Formula; Symmetry; Case; measured; Method; Remark; Result
HfAl; No. 74; -; HfAl (Bf type, Cmcm): density 8.97 g/cm³ (powder, directly measured density); DFT (PBEsol); -; "D_calc 9.179 g/cm^3; nearest-neighbor distance averaged over all atoms 2.837 Å"
PbGeSi2O8; P3m1; -; -; r2SCAN meta-GGA; -; "D_calc 3.045 g/cm^3; nearest-neighbor distance averaged over all atoms 1.657 Å; lattice constant a 5.561 Å; lattice constant c 9.447 Å; average nearest-neighbor distance at the 4-coordinate Pb site 1.981 Å"
CuSiP2; No. 122; -; -; DFT (PBE); -; "D_calc 3.494 g/cm^3; nearest-neighbor distance averaged over all atoms 2.280 Å; lattice constant a 5.317 Å; lattice constant c 10.33 Å; average nearest-neighbor distance at the 4-coordinate Si site 2.280 Å"
HfZrC2; P4/mmm; -; -; r2SCAN meta-GGA; -; "D_calc 9.558 g/cm^3; nearest-neighbor distance averaged over all atoms 2.337 Å; lattice constant a 3.304 Å; lattice constant c 4.674 Å; average nearest-neighbor distance at the 6-coordinate Zr site 2.337 Å"
SbInSe2Te; R3m; -; -; PBE+D3(BJ); -; "D_calc 6.309 g/cm^3; nearest-neighbor distance averaged over all atoms 2.854 Å; lattice constant a 4.121 Å; average nearest-neighbor distance at the 6-coordinate In site 2.898 Å"
zinc-blende aluminum phosphide; -; uniaxially strained by +1.6% along [110]; unstrained AlP (cubic, F-43m): density 2.4 g/cm³ (300 K); DFT (PBEsol); -; "D_calc 2.338 g/cm^3; nearest-neighbor distance averaged over all atoms 2.368 Å; shortest Al–neighbor distance in the first coordination shell 2.368 Å; distance from Al to its farthest first-shell neighbor 2.379 Å; mean ε_trans -0.428 %"
Al3B5Sb8; No. 156; -; -; PBE+D3(BJ); -; "D_calc 5.798 g/cm^3; nearest-neighbor distance averaged over all atoms 2.276 Å; lattice constant a 3.696 Å; lattice constant c 26.86 Å; average distance from the Sb site to the atoms in its nearest-neighbour shell 2.499 Å"
indium suboxide; No. 224; -; In2O (phase not stated): density 6.99 g/cm³; DFT (PBE); doubtful; D_calc 6.001 g/cm^3
Pb2OF5; No. 12; -; -; DFT (PBEsol); -; "D_calc 6.811 g/cm^3; nearest-neighbor distance averaged over all atoms 2.113 Å; lattice constant a 9.576 Å; lattice parameter b 6.978 Å; lattice constant c 8.583 Å; ∠(a, c) of the conventional cell 116.7 deg"
Fe2CoMn; No. 123; -; -; DFT (PBEsol); -; "D_calc 8.650 g/cm^3; nearest-neighbor distance averaged over all atoms 2.412 Å; lattice constant a 2.770 Å; lattice constant c 5.642 Å; average nearest-neighbor distance at the 14-coordinate Mn site 2.571 Å"
ordered PtSi0.25Ge0.75; No. 146; -; -; DFT (PBE); -; "D_calc 13.05 g/cm^3; nearest-neighbor distance averaged over all atoms 2.533 Å; lattice constant a 7.241 Å; lattice constant c 8.630 Å; average nearest-neighbor distance at the 13-coordinate Pt site 2.998 Å"
Pb5Si3C4; No. 6; -; -; DFT (PBE); -; "D_calc 6.971 g/cm^3; nearest-neighbor distance averaged over all atoms 2.084 Å; lattice constant a 6.616 Å; lattice parameter b 3.849 Å; lattice constant c 10.99 Å; ∠(a, c) of the conventional cell 95.90 deg"
NbNi9Ga2; P4/mmm; -; -; DFT (PBEsol); -; "D_calc 9.345 g/cm^3; nearest-neighbor distance averaged over all atoms 2.494 Å; lattice constant a 3.576 Å; lattice constant c 10.57 Å; average nearest-neighbor distance at the 12-coordinate Ga site 2.507 Å"
tin; No. 194; -; Sn (white tin, I41/amd): density 7.28 g/cm³ (293 K); DFT (PBE); -; "D_calc 5.408 g/cm^3; nearest-neighbor distance averaged over all atoms 2.867 Å; lattice constant a 4.688 Å; lattice constant c 15.32 Å; average nearest-neighbor distance at the 4-coordinate Sn site 2.871 Å"
ordered GeS0.25Se0.75; No. 25; -; -; rev-vdW-DF2; -; "D_calc 5.207 g/cm^3; nearest-neighbor distance averaged over all atoms 2.493 Å; lattice constant a 3.986 Å; lattice parameter b 4.012 Å; lattice constant c 11.16 Å; average nearest-neighbor distance at the 5-coordinate Ge site 2.761 Å"
Ru2Si; No. 194; -; Ru2Si (Pnma): density 9.749 g/cm³ (X-ray); DFT-LDA; -; "D_calc 9.921 g/cm^3; nearest-neighbor distance averaged over all atoms 2.460 Å; lattice constant a 4.120 Å; lattice constant c 5.244 Å; average distance from the Ru site to the atoms in its nearest-neighbour shell 2.660 Å"
ordered Nb0.25Ta0.75O2; No. 71; -; -; DFT (PBEsol); -; "D_calc 9.049 g/cm^3; nearest-neighbor distance averaged over all atoms 2.010 Å; lattice constant a 5.741 Å; lattice parameter b 6.986 Å; lattice constant c 6.989 Å; average nearest-neighbor distance at the 6-coordinate Ta site 2.040 Å"
YAgF4; R-3m; -; -; DFT (PBE); -; "D_calc 4.951 g/cm^3; nearest-neighbor distance averaged over all atoms 2.294 Å; lattice constant a 3.969 Å; lattice constant c 20.11 Å; average nearest-neighbor distance at the 8-coordinate Y site 2.296 Å"
VTiSi2; Cmmm; -; -; DFT (PBE); -; "D_calc 4.657 g/cm^3; nearest-neighbor distance averaged over all atoms 2.523 Å; lattice constant a 3.470 Å; lattice parameter b 4.265 Å; lattice constant c 7.466 Å; average nearest-neighbor distance at the 12-coordinate V site 2.678 Å"
Ca2ZrTiO6; No. 123; -; -; DFT (PBE); -; "D_calc 4.018 g/cm^3; nearest-neighbor distance averaged over all atoms 2.126 Å; lattice constant a 4.035 Å; lattice constant c 8.002 Å; average nearest-neighbor distance at the 12-coordinate Ca site 2.847 Å"
Re2AlB2; No. 65; -; -; DFT (PBEsol); -; "D_calc 13.29 g/cm^3; nearest-neighbor distance averaged over all atoms 2.114 Å; lattice constant a 3.031 Å; lattice parameter b 11.54 Å; lattice constant c 3.008 Å; average nearest-neighbor distance at the 6-coordinate Re site 2.296 Å"
ZrGeO4; P2/c; -; -; DFT (PBEsol); -; "D_calc 5.122 g/cm^3; nearest-neighbor distance averaged over all atoms 1.916 Å; lattice constant a 5.436 Å; lattice parameter b 5.464 Å; lattice constant c 5.645 Å; ∠(a, c) of the conventional cell 118.2 deg"
ordered HgSe0.5Te0.5; No. 156; -; -; DFT (PBE); -; "D_calc 7.437 g/cm^3; nearest-neighbor distance averaged over all atoms 2.759 Å; lattice constant a 4.573 Å; lattice constant c 7.494 Å; average nearest-neighbor distance at the 4-coordinate Hg site 2.805 Å"
Ag2FCl; No. 123; -; -; DFT (PBEsol); -; "D_calc 6.474 g/cm^3; nearest-neighbor distance averaged over all atoms 2.503 Å; lattice constant a 3.721 Å; lattice constant c 5.007 Å; average nearest-neighbor distance at the 6-coordinate Ag site 2.588 Å"
ordered Ta0.5Nb0.5C; No. 164; -; -; DFT (PBEsol); -; "D_calc 10.69 g/cm^3; nearest-neighbor distance averaged over all atoms 2.258 Å; lattice constant a 3.110 Å; lattice constant c 5.523 Å; average nearest-neighbor distance at the 6-coordinate Nb site 2.280 Å"
CuGaSSe; No. 156; -; -; PBE+D3(BJ); -; "D_calc 4.781 g/cm^3; nearest-neighbor distance averaged over all atoms 2.327 Å; lattice constant a 3.781 Å; lattice constant c 13.71 Å; average nearest-neighbor distance at the 4-coordinate Cu site 2.272 Å"
Mn2OS; No. 166; -; -; DFT (PBE); -; "D_calc 4.849 g/cm^3; nearest-neighbor distance averaged over all atoms 2.329 Å; lattice constant a 3.398 Å; lattice constant c 16.23 Å; average nearest-neighbor distance at the 6-coordinate Mn site 2.389 Å"
CuIn; No. 123; -; -; DFT (PBE); -; "D_calc 8.342 g/cm^3; nearest-neighbor distance averaged over all atoms 2.874 Å; average nearest-neighbor distance at the 12-coordinate Cu site 2.939 Å"
ZrNb5N6; No. 65; -; -; DFT (PBE); -; "D_calc 8.090 g/cm^3; nearest-neighbor distance averaged over all atoms 2.193 Å; lattice constant a 4.419 Å; lattice parameter b 13.35 Å; lattice constant c 4.452 Å; average nearest-neighbor distance at the 6-coordinate Zr site 2.214 Å"
zinc-blende Si0.5Ge0.5; No. 216; (001) in-plane biaxial strain of +0.5%; -; DFT (PBEsol); -; "D_calc 3.915 g/cm^3; nearest-neighbor distance averaged over all atoms 2.403 Å; shortest Ge–neighbor distance in the first coordination shell 2.403 Å; distance from Ge to its farthest first-shell neighbor 2.403 Å; perpendicular strain ε⊥ along the (001) normal -0.380 %"
MgIn2Si2; No. 99; -; -; DFT (PBEsol); -; "D_calc 4.142 g/cm^3; nearest-neighbor distance averaged over all atoms 2.698 Å; lattice constant a 4.302 Å; lattice constant c 6.718 Å; average nearest-neighbor distance at the 9-coordinate Mg site 3.127 Å"
CdZnTe2; R3m; -; -; DFT (PBE); -; "D_calc 5.466 g/cm^3; nearest-neighbor distance averaged over all atoms 2.728 Å; lattice constant a 4.522 Å; lattice constant c 22.29 Å; average nearest-neighbor distance at the 4-coordinate Te site 2.777 Å"